Relaxed structures from a DFT study of Hf(CH3O)(MeCp)2(CH3) adsorbed on Si-terminated HfSi(210) (axes b < c < a)

They can include metastable forms and reference structures, such as a clean host or a free molecule. Learned potentials proposed many of the starting structures, and made any amorphous part.

A slab (C14H20Hf49OSi48), relaxed in rev-vdW-DF2 with the first 40 atoms held:
132
Lattice="14.6273 0 0 -0.3528 14.6231 0 0 0 25" pbc="T T F"
Si 0.354 1.42 6
Si 6.852 2.216 6
Si 11.236 5.076 6
Si 3.107 5.872 6
Si 7.491 8.732 6
Si 13.99 9.527 6
Si 3.746 12.387 6
Si 10.244 13.183 6
Hf 12.425 0.544 6.156
Hf 2.293 3.295 6.156
Hf 8.68 4.2 6.156
Hf 13.176 6.951 6.156
Hf 4.935 7.856 6.156
Hf 9.431 10.607 6.156
Hf 1.19 11.512 6.156
Hf 5.686 14.262 6.156
Hf 9.094 0.878 6.669
Hf 13.59 3.629 6.669
Hf 5.349 4.534 6.669
Hf 9.845 7.285 6.669
Hf 1.604 8.19 6.669
Hf 6.1 10.94 6.669
Hf 12.486 11.846 6.669
Hf 2.355 14.596 6.669
Si 4.535 1.957 6.825
Si 11.034 2.753 6.825
Si 0.79 5.613 6.825
Si 7.289 6.409 6.825
Si 11.673 9.269 6.825
Si 3.543 10.065 6.825
Si 7.928 12.925 6.825
Si -0.201 13.721 6.825
Si 4.901 0.217 8.543
Si 9.285 3.077 8.543
Si 1.156 3.873 8.543
Si 5.54 6.732 8.543
Si 12.038 7.528 8.543
Si 1.795 10.388 8.543
Si 8.293 11.184 8.543
Si 12.677 14.044 8.543
Hf 0.349 1.284 8.748
Hf 6.72 2.208 8.756
Hf 11.236 4.938 8.761
Hf 2.976 5.867 8.758
Hf 7.49 8.598 8.759
Hf 13.854 9.522 8.757
Hf 3.736 12.259 8.765
Hf 10.107 13.18 8.764
Hf 7.914 5.278 9.246
Hf 14.273 6.208 9.245
Hf 4.17 8.934 9.246
Hf 10.527 9.865 9.246
Hf 0.419 12.594 9.233
Hf 6.782 13.528 9.239
Hf 11.663 1.625 9.252
Hf 3.385 2.543 9.256
Si 1.566 8.106 9.346
Si 6.018 10.902 9.347
Si 12.444 11.761 9.348
Si 9.059 0.799 9.355
Si 13.511 3.59 9.35
Si 5.316 4.442 9.374
Si 9.765 7.243 9.352
Si 2.255 14.561 9.409
Hf 4.816 0.211 11.187
Hf 9.3 2.995 11.192
Hf 1.069 3.901 11.169
Hf 5.559 6.658 11.185
Hf 11.954 7.537 11.186
Hf 1.806 10.299 11.179
Hf 8.209 11.191 11.183
Hf 12.69 13.95 11.181
Si 7.38 1.086 11.348
Si 13.85 1.914 11.325
Si 3.642 4.765 11.313
Si 10.096 5.582 11.364
Si -0.103 8.393 11.359
Si 6.346 9.242 11.365
Si 10.776 12.052 11.371
Si 2.599 12.894 11.351
Hf 12.384 4.255 11.617
Hf 2.262 7.005 11.615
Hf 8.635 7.916 11.622
Hf 13.134 10.638 11.614
Hf 4.889 11.57 11.612
Hf 9.404 14.309 11.624
Hf 6.018 3.352 11.72
Hf 1.505 0.612 11.919
Si 3.408 2.436 12.004
Si 0.272 12.572 12.018
Si 6.819 13.374 12.036
Si 11.525 1.646 12.066
Si 7.785 5.319 12.066
Si 14.297 6.072 12.057
Si 4.027 8.961 12.068
Si 10.553 9.72 12.063
H 5.906 2.311 13.704
H 5.051 3.974 13.696
O 1.555 0.817 14.028
H 2.017 4.774 13.964
H 4.827 14.001 14
H 14.319 2.882 14.085
H 2.051 12.826 14.178
C 5.292 3.052 14.278
H 14.159 0.664 14.537
H 0.114 13.787 14.713
C 0.505 0.253 14.842
C 2.172 4.23 14.896
C 4.41 14.43 14.914
Hf 3.308 1.926 14.978
C 14.411 3.261 15.116
H 5.94 3.396 15.102
H 13.928 4.252 15.133
H 3.104 11.883 15.232
C 2.449 12.77 15.202
C 1.207 3.412 15.541
H 6.384 1.205 15.563
H 4.184 4.955 15.554
C 3.242 13.973 15.583
C 5.413 0.758 15.749
C 3.314 4.331 15.736
H 13.849 2.6 15.788
H 0.682 0.49 15.903
H 1.617 12.591 15.896
C 1.802 2.92 16.73
C 3.457 0.121 16.762
C 4.604 0.967 16.883
C 3.093 3.519 16.868
H 1.31 2.289 17.467
H 2.32 14.618 17.507
H 4.849 1.595 17.732
H 3.752 3.428 17.724

A slab (C14H20Hf49OSi48), relaxed in rev-vdW-DF2 with the first 40 atoms held:
132
Lattice="14.6273 0 0 -0.3528 14.6231 0 0 0 25" pbc="T T F"
Si 0.354 1.42 6
Si 6.852 2.216 6
Si 11.236 5.076 6
Si 3.107 5.872 6
Si 7.491 8.732 6
Si 13.99 9.527 6
Si 3.746 12.387 6
Si 10.244 13.183 6
Hf 12.425 0.544 6.156
Hf 2.293 3.295 6.156
Hf 8.68 4.2 6.156
Hf 13.176 6.951 6.156
Hf 4.935 7.856 6.156
Hf 9.431 10.607 6.156
Hf 1.19 11.512 6.156
Hf 5.686 14.262 6.156
Hf 9.094 0.878 6.669
Hf 13.59 3.629 6.669
Hf 5.349 4.534 6.669
Hf 9.845 7.285 6.669
Hf 1.604 8.19 6.669
Hf 6.1 10.94 6.669
Hf 12.486 11.846 6.669
Hf 2.355 14.596 6.669
Si 4.535 1.957 6.825
Si 11.034 2.753 6.825
Si 0.79 5.613 6.825
Si 7.289 6.409 6.825
Si 11.673 9.269 6.825
Si 3.543 10.065 6.825
Si 7.928 12.925 6.825
Si -0.201 13.721 6.825
Si 4.901 0.217 8.543
Si 9.285 3.077 8.543
Si 1.156 3.873 8.543
Si 5.54 6.732 8.543
Si 12.038 7.528 8.543
Si 1.795 10.388 8.543
Si 8.293 11.184 8.543
Si 12.677 14.044 8.543
Hf 0.352 1.286 8.755
Hf 6.724 2.209 8.758
Hf 11.236 4.944 8.756
Hf 2.979 5.859 8.768
Hf 7.487 8.598 8.759
Hf 13.85 9.526 8.766
Hf 3.738 12.253 8.757
Hf 10.107 13.179 8.753
Hf 11.659 1.621 9.233
Hf 3.394 2.555 9.246
Hf 7.916 5.279 9.246
Hf 14.273 6.213 9.246
Hf 4.166 8.932 9.245
Hf 6.787 13.518 9.229
Si 13.51 3.591 9.345
Hf 10.529 9.876 9.252
Si 6.012 10.897 9.346
Hf 0.417 12.591 9.25
Si 2.266 14.554 9.347
Si 9.068 0.784 9.403
Si 5.322 4.443 9.39
Si 9.763 7.25 9.351
Si 1.566 8.106 9.354
Si 12.444 11.773 9.357
Hf 4.796 0.213 11.163
Hf 9.299 3 11.176
Hf 1.078 3.885 11.184
Hf 5.551 6.645 11.193
Hf 11.95 7.549 11.188
Hf 1.797 10.3 11.189
Hf 8.189 11.199 11.181
Hf 12.683 13.973 11.186
Si 7.375 1.062 11.265
Si 13.845 1.937 11.348
Si 10.748 12.08 11.339
Si 3.658 4.727 11.382
Si 10.095 5.589 11.361
Si -0.108 8.398 11.376
Si 6.34 9.236 11.367
Si 2.584 12.889 11.365
Hf 1.491 0.596 11.619
Hf 12.386 4.271 11.608
Hf 2.263 6.987 11.623
Hf 8.634 7.923 11.62
Hf 13.129 10.656 11.626
Hf 4.861 11.553 11.608
Hf 6.034 3.304 11.739
Hf 9.352 14.343 11.864
Si 11.539 1.677 12.009
Si 7.78 5.326 12.048
Si 6.745 13.363 12
Si 3.402 2.401 12.06
Si 14.303 6.069 12.064
Si 4.016 8.949 12.062
Si 10.543 9.743 12.067
Si 0.261 12.617 12.068
H 6.16 1.655 13.702
H 7.381 3.04 13.76
H 10.932 13.328 14.139
O 9.173 14.456 14.095
C 6.784 2.307 14.344
H 10.274 3.281 14.333
H 9.441 12.421 14.536
H 5.171 14.239 14.604
H 12.027 0.993 14.692
C 9.961 13.385 14.66
H 6.123 2.854 15.035
H 7.157 12.485 14.952
C 9.946 2.898 15.301
Hf 8.289 0.946 15.433
C 5.823 14.19 15.474
C 11.945 1.295 15.748
H 8.135 4.136 15.726
C 6.875 13.264 15.659
H 10.153 13.568 15.727
H 12.733 2.045 15.923
C 8.817 3.349 16.035
C 10.612 1.898 16.059
H 12.164 0.429 16.388
C 6.136 0.419 16.61
H 5.441 1.239 16.77
H 8.969 11.941 16.929
C 7.505 13.531 16.909
C 9.836 1.674 17.227
C 8.738 2.593 17.224
C 7.168 0.013 17.488
C 8.516 12.673 17.609
H 10.09 0.982 18.028
H 7.99 2.705 18.004
H 9.324 13.258 18.072
H 8.023 12.109 18.417
H 7.385 0.44 18.464

A slab (C14H20Hf49OSi48), relaxed in rev-vdW-DF2 with the first 40 atoms held:
132
Lattice="14.6273 0 0 -0.3528 14.6231 0 0 0 25" pbc="T T F"
Si 0.354 1.42 6
Si 6.852 2.216 6
Si 11.236 5.076 6
Si 3.107 5.872 6
Si 7.491 8.732 6
Si 13.99 9.527 6
Si 3.746 12.387 6
Si 10.244 13.183 6
Hf 12.425 0.544 6.156
Hf 2.293 3.295 6.156
Hf 8.68 4.2 6.156
Hf 13.176 6.951 6.156
Hf 4.935 7.856 6.156
Hf 9.431 10.607 6.156
Hf 1.19 11.512 6.156
Hf 5.686 14.262 6.156
Hf 9.094 0.878 6.669
Hf 13.59 3.629 6.669
Hf 5.349 4.534 6.669
Hf 9.845 7.285 6.669
Hf 1.604 8.19 6.669
Hf 6.1 10.94 6.669
Hf 12.486 11.846 6.669
Hf 2.355 14.596 6.669
Si 4.535 1.957 6.825
Si 11.034 2.753 6.825
Si 0.79 5.613 6.825
Si 7.289 6.409 6.825
Si 11.673 9.269 6.825
Si 3.543 10.065 6.825
Si 7.928 12.925 6.825
Si -0.201 13.721 6.825
Si 4.901 0.217 8.543
Si 9.285 3.077 8.543
Si 1.156 3.873 8.543
Si 5.54 6.732 8.543
Si 12.038 7.528 8.543
Si 1.795 10.388 8.543
Si 8.293 11.184 8.543
Si 12.677 14.044 8.543
Hf 0.35 1.29 8.758
Hf 6.718 2.209 8.762
Hf 11.235 4.938 8.753
Hf 2.976 5.868 8.756
Hf 7.493 8.592 8.765
Hf 13.855 9.523 8.754
Hf 3.738 12.257 8.767
Hf 10.111 13.172 8.756
Hf 11.657 1.629 9.229
Hf 3.39 2.557 9.247
Hf 14.27 6.211 9.235
Hf 4.171 8.935 9.246
Hf 10.529 9.861 9.249
Hf 0.424 12.593 9.245
Hf 6.781 13.52 9.246
Si 9.054 0.79 9.345
Hf 7.922 5.28 9.253
Si 1.568 8.109 9.345
Si 12.447 11.757 9.348
Si 13.497 3.601 9.403
Si 5.316 4.451 9.352
Si 9.772 7.241 9.357
Si 6.018 10.9 9.354
Si 2.265 14.566 9.384
Hf 4.813 0.226 11.193
Hf 9.303 2.972 11.183
Hf 1.075 3.884 11.178
Hf 5.558 6.644 11.188
Hf 11.965 7.533 11.184
Hf 1.811 10.31 11.182
Hf 8.207 11.184 11.189
Hf 12.681 13.94 11.166
Si 13.819 1.92 11.275
Si 10.115 5.555 11.342
Si -0.093 8.405 11.343
Si 7.385 1.078 11.371
Si 3.644 4.739 11.36
Si 6.349 9.233 11.374
Si 10.777 12.035 11.363
Si 2.591 12.907 11.378
Hf 6.011 3.336 11.622
Hf 2.273 7 11.611
Hf 8.638 7.899 11.625
Hf 13.14 10.644 11.619
Hf 4.883 11.569 11.624
Hf 9.386 14.28 11.605
Hf 1.464 0.62 11.717
Hf 12.401 4.219 11.863
Si 11.514 1.58 12.004
Si 14.326 6.098 12.01
Si 3.43 2.416 12.055
Si 7.784 5.292 12.066
Si 4.026 8.961 12.063
Si 10.558 9.706 12.067
Si 0.273 12.597 12.059
Si 6.804 13.37 12.063
H 0.966 1.857 13.756
H 14.193 0.671 13.863
H 1.545 4.438 14.041
O 12.469 4.203 14.076
H 10.138 3.008 14.211
H 10.744 5.375 14.254
C 0.243 1.335 14.425
H 12.29 6.263 14.419
H 11.752 0.459 14.746
C 11.765 5.323 14.662
C 1.116 4.37 15.042
H 0.817 0.722 15.139
H 14.365 6.117 15.089
H 9.184 1.973 15.282
C 9.958 2.756 15.271
Hf 13.643 3.009 15.417
C 11.94 1.101 15.605
C 0.168 5.259 15.602
H 9.55 3.642 15.776
H 11.705 5.209 15.755
C 11.198 2.261 15.944
H 2.156 2.589 15.903
C 1.443 3.4 16.024
H 13.651 0.071 16.616
C 12.948 0.898 16.589
C 14.498 4.836 16.926
C 11.809 2.822 17.1
C 0.676 3.679 17.177
C 12.863 1.955 17.522
H 12.864 6.145 17.486
H 11.456 3.702 17.633
C 13.687 5.579 17.944
H 0.734 3.144 18.121
H 13.456 2.064 18.423
H 14.324 6.306 18.473
H 13.265 4.904 18.703

A slab (C14H20Hf49OSi48), relaxed in rev-vdW-DF2 with the first 40 atoms held:
132
Lattice="14.6273 0 0 -0.3528 14.6231 0 0 0 25" pbc="T T F"
Si 0.354 1.42 6
Si 6.852 2.216 6
Si 11.236 5.076 6
Si 3.107 5.872 6
Si 7.491 8.732 6
Si 13.99 9.527 6
Si 3.746 12.387 6
Si 10.244 13.183 6
Hf 12.425 0.544 6.156
Hf 2.293 3.295 6.156
Hf 8.68 4.2 6.156
Hf 13.176 6.951 6.156
Hf 4.935 7.856 6.156
Hf 9.431 10.607 6.156
Hf 1.19 11.512 6.156
Hf 5.686 14.262 6.156
Hf 9.094 0.878 6.669
Hf 13.59 3.629 6.669
Hf 5.349 4.534 6.669
Hf 9.845 7.285 6.669
Hf 1.604 8.19 6.669
Hf 6.1 10.94 6.669
Hf 12.486 11.846 6.669
Hf 2.355 14.596 6.669
Si 4.535 1.957 6.825
Si 11.034 2.753 6.825
Si 0.79 5.613 6.825
Si 7.289 6.409 6.825
Si 11.673 9.269 6.825
Si 3.543 10.065 6.825
Si 7.928 12.925 6.825
Si -0.201 13.721 6.825
Si 4.901 0.217 8.543
Si 9.285 3.077 8.543
Si 1.156 3.873 8.543
Si 5.54 6.732 8.543
Si 12.038 7.528 8.543
Si 1.795 10.388 8.543
Si 8.293 11.184 8.543
Si 12.677 14.044 8.543
Hf 0.355 1.282 8.751
Hf 6.72 2.211 8.757
Hf 11.237 4.936 8.765
Hf 2.973 5.868 8.757
Hf 7.486 8.599 8.764
Hf 13.856 9.517 8.757
Hf 3.738 12.259 8.762
Hf 10.111 13.176 8.762
Hf 11.665 1.625 9.25
Hf 3.388 2.554 9.242
Hf 7.915 5.28 9.246
Hf 14.275 6.206 9.25
Hf 4.168 8.936 9.247
Hf 10.528 9.864 9.246
Hf 0.423 12.596 9.23
Hf 6.783 13.524 9.24
Si 5.312 4.452 9.348
Si 12.447 11.758 9.346
Si 9.06 0.796 9.351
Si 13.516 3.587 9.353
Si 9.765 7.244 9.355
Si 1.565 8.104 9.351
Si 6.013 10.906 9.366
Si 2.261 14.569 9.414
Hf 4.821 0.224 11.183
Hf 9.302 2.988 11.188
Hf 1.082 3.878 11.183
Hf 5.554 6.651 11.185
Hf 11.953 7.527 11.189
Hf 1.801 10.293 11.174
Hf 8.206 11.19 11.188
Hf 12.69 13.94 11.181
Si 13.85 1.901 11.308
Si 2.589 12.893 11.315
Si 7.39 1.081 11.356
Si 3.65 4.745 11.351
Si 10.093 5.577 11.374
Si -0.103 8.381 11.363
Si 6.337 9.245 11.372
Si 10.776 12.044 11.372
Hf 6.016 3.339 11.612
Hf 12.382 4.246 11.62
Hf 2.262 6.992 11.622
Hf 8.629 7.911 11.624
Hf 13.132 10.626 11.606
Hf 9.404 14.303 11.62
Hf 4.874 11.583 11.66
Hf 1.498 0.574 11.892
Si 3.444 2.43 12.027
Si 0.275 12.559 12.004
Si 6.822 13.377 12.044
Si 11.527 1.638 12.064
Si 7.769 5.302 12.064
Si 14.305 6.049 12.066
Si 4.018 8.957 12.068
Si 10.55 9.712 12.064
H 14.317 1.852 14.017
H 4.119 13.486 13.987
O 1.411 0.661 14.121
H 5.821 0.89 14.223
H 2.982 12.107 14.157
H 13.3 14.062 14.242
H 1.193 2.719 14.481
C 0.622 1.782 14.596
H 0.416 11.705 14.636
C 3.515 12.901 14.707
H 3.685 2.482 14.937
C 5.942 0.616 15.283
H 12.299 13.042 15.285
C 13.084 13.815 15.296
H 5.938 14.198 15.328
H 4.218 12.422 15.412
C 0.505 12.24 15.58
H 6.744 1.255 15.691
H 0.352 1.641 15.656
Hf 2.044 14.279 15.729
H 13.021 0.086 15.783
C 3.706 1.828 15.809
C 14.299 13.306 16.004
C 4.686 0.833 16.06
H 2.234 11.209 16.556
C 1.469 11.98 16.592
C 2.78 1.833 16.89
H 1.941 2.512 17.015
C 4.329 0.191 17.282
C 0.17 13.748 17.263
C 1.259 12.901 17.639
H 4.522 13.993 17.743
C 3.178 0.831 17.807
H -0.262 14.543 17.869
H 1.817 12.947 18.569
H 2.684 0.6 18.746

A slab (C14H20Hf49OSi48), relaxed in rev-vdW-DF2 with the first 40 atoms held:
132
Lattice="14.6273 0 0 -0.3528 14.6231 0 0 0 25" pbc="T T F"
Si 0.354 1.42 6
Si 6.852 2.216 6
Si 11.236 5.076 6
Si 3.107 5.872 6
Si 7.491 8.732 6
Si 13.99 9.527 6
Si 3.746 12.387 6
Si 10.244 13.183 6
Hf 12.425 0.544 6.156
Hf 2.293 3.295 6.156
Hf 8.68 4.2 6.156
Hf 13.176 6.951 6.156
Hf 4.935 7.856 6.156
Hf 9.431 10.607 6.156
Hf 1.19 11.512 6.156
Hf 5.686 14.262 6.156
Hf 9.094 0.878 6.669
Hf 13.59 3.629 6.669
Hf 5.349 4.534 6.669
Hf 9.845 7.285 6.669
Hf 1.604 8.19 6.669
Hf 6.1 10.94 6.669
Hf 12.486 11.846 6.669
Hf 2.355 14.596 6.669
Si 4.535 1.957 6.825
Si 11.034 2.753 6.825
Si 0.79 5.613 6.825
Si 7.289 6.409 6.825
Si 11.673 9.269 6.825
Si 3.543 10.065 6.825
Si 7.928 12.925 6.825
Si -0.201 13.721 6.825
Si 4.901 0.217 8.543
Si 9.285 3.077 8.543
Si 1.156 3.873 8.543
Si 5.54 6.732 8.543
Si 12.038 7.528 8.543
Si 1.795 10.388 8.543
Si 8.293 11.184 8.543
Si 12.677 14.044 8.543
Hf 10.109 13.175 8.748
Hf 0.353 1.289 8.755
Hf 6.723 2.203 8.768
Hf 11.231 4.944 8.754
Hf 2.974 5.867 8.759
Hf 7.491 8.594 8.764
Hf 13.851 9.525 8.762
Hf 3.744 12.252 8.758
Hf 11.647 1.618 9.249
Hf 3.389 2.556 9.248
Hf 7.919 5.278 9.243
Hf 14.273 6.212 9.246
Hf 4.167 8.934 9.246
Hf 0.42 12.591 9.247
Hf 6.785 13.518 9.234
Si 5.313 4.451 9.349
Hf 10.53 9.871 9.252
Si 6.016 10.896 9.348
Si 2.272 14.556 9.348
Si 9.059 0.779 9.404
Si 13.499 3.595 9.371
Si 9.767 7.247 9.355
Si 1.565 8.11 9.352
Si 12.449 11.765 9.352
Hf 4.811 0.226 11.182
Hf 9.278 2.989 11.185
Hf 1.081 3.891 11.184
Hf 5.552 6.647 11.185
Hf 11.955 7.541 11.191
Hf 1.805 10.305 11.187
Hf 8.2 11.193 11.18
Hf 12.71 13.956 11.166
Si 13.861 1.929 11.3
Si 10.094 5.575 11.347
Si 10.77 12.062 11.333
Si 7.384 1.081 11.364
Si 3.645 4.738 11.365
Si -0.103 8.4 11.363
Si 6.347 9.236 11.371
Si 2.598 12.894 11.362
Hf 1.504 0.601 11.614
Hf 6.006 3.338 11.615
Hf 2.265 6.996 11.621
Hf 8.636 7.916 11.625
Hf 13.141 10.654 11.621
Hf 4.878 11.559 11.614
Hf 12.393 4.271 11.717
Hf 9.413 14.313 11.898
Si 11.545 1.641 11.987
Si 7.768 5.305 12.047
Si 6.771 13.371 12.021
Si 3.414 2.413 12.073
Si 14.316 6.084 12.066
Si 4.022 8.956 12.064
Si 10.553 9.731 12.067
Si 0.28 12.613 12.066
H 13.051 3.377 13.719
H 11.33 4.111 13.674
H 14.171 1.04 14.028
H 8.288 3.012 14.017
O 9.699 14.333 13.987
C 12.096 3.555 14.271
H 8.562 12.619 14.335
H 7.515 0.15 14.384
H 12.335 13.46 14.415
H 10.3 12.47 14.724
C 9.432 13.149 14.756
C 13.57 0.824 14.911
Hf 11.091 1.52 14.94
C 8.81 2.716 14.929
H 12.363 4.238 15.095
C 12.435 14.288 15.116
C 7.467 0.553 15.408
H 0.032 3.346 15.408
H 10.04 4.525 15.377
H 6.491 1.056 15.501
C 8.553 1.536 15.687
C 9.722 3.525 15.656
H 9.212 13.413 15.801
C 13.452 1.671 16.05
H 7.126 14.336 16.116
C 14.277 2.887 16.331
C 11.782 14.423 16.369
C 9.401 1.573 16.818
C 10.116 2.814 16.809
H 11.139 13.69 16.846
C 12.553 1.036 16.941
H 0.523 2.603 16.939
H 13.719 3.65 16.893
H 9.436 0.82 17.604
H 10.794 3.175 17.578
H 12.277 1.402 17.927
